Crystal; Space group; System; Theory; Result
NbPd2; Immm; +1.2% biaxial strain in the (001) plane; HSE; "density of states N(E) averaged over approximately EF ± 0.2 eV 0.486 states/eV per atom; average vF 6.643 10⁵ m/s; strain energy per atom 4.999 meV per atom; average in-plane stress (tensile positive) 4.308 GPa"
1T-niobium disulphide; P-3m1; at 1.5 GPa; HSE06+D3(BJ); "density of states N(E) averaged over approximately EF ± 0.2 eV 0.411 states/eV per atom; average vF 6.185 10⁵ m/s"
TaNiGa; P-62m; -; SCAN; density of states N(E) averaged over approximately EF ± 0.2 eV 0.401 states/eV per atom
InBi2; P6/mmm; -; r²SCAN; density of states N(E) averaged over approximately EF ± 0.2 eV 0.496 states/eV per atom